Calculated properties

r2SCAN molecular dynamics gives the recoil ejection of I from the surface of Si(100)-(2×1), with one H on each dimer atom, then modified (H replaced by I: 1.7 per nm²) (kick along the outward normal to the I atom, which has 1 I-Si bond to the surface and is outermost, 1.18 nm² cell at 0 K) (remark: not checked against measurements) an outward kinetic energy left to the I once it has escaped (estimated after a recoil of 4.348 eV) of 0.21 eV and an outward kinetic energy left to the I once it has escaped (estimated after a recoil of 4.598 eV) of 0.50 eV.